First-principles data

crystal  space group  system  theory  remark  result
PdCs2H2  No. 58  neutral Vac(Cs), supercell of 30 atoms  mBEEF  -  computed max. energy gap near EF 2.117 eV; computed energy separation between the highest filled and lowest empty states 0.000 eV
potassium metaplumbate  No. 36  P(O) (next to 2 Pb), on 1 of 18 sublattice sites  HSE06  -  computed max. energy gap near EF 1.518 eV; computed energy separation between the highest filled and lowest empty states 1.518 eV; net spin magnetization integrated over the cell 1 μB; highest spin magnetic moment among all atomic sites 0.595 μB
ordered Hg0.4Zn0.6Te  No. 8  Ga(Hg) (site 1 of 2), on 1 of 6 sublattice sites  r²SCAN  -  computed max. energy gap near EF 0.337 eV; computed energy separation between the highest filled and lowest empty states 0.000 eV
ordered Hf0.25Zr0.75O2  No. 8  -  r²SCAN  -  computed max. energy gap near EF 4.571 eV; computed energy separation between the highest filled and lowest empty states 4.571 eV
In6Al2P7Sb  R3m  neutral Sb-on-In antisite (site 4 of 6), 48-atom cell  r²SCAN  -  computed max. energy gap near EF 0.383 eV; computed energy separation between the highest filled and lowest empty states 0.383 eV
CaP2N4  Cc  -  DD-RSH-CAM  -  computed max. energy gap near EF 6.171 eV; computed energy separation between the highest filled and lowest empty states 6.171 eV
Al4Ga3InP8  No. 160  neutral Ga(Al) (site 2 of 4), supercell of 48 atoms  r²SCAN  -  computed max. energy gap near EF 1.516 eV; computed energy separation between the highest filled and lowest empty states 1.516 eV
Au2RbCs3P2  No. 6  neutral Vac(P) (6-fold site), supercell of 32 atoms  r²SCAN  doubtful: the moment doesn't fit the electron count, so bands are partly filled on this k-mesh  computed max. energy gap near EF 0.794 eV; computed energy separation between the highest filled and lowest empty states 0.000 eV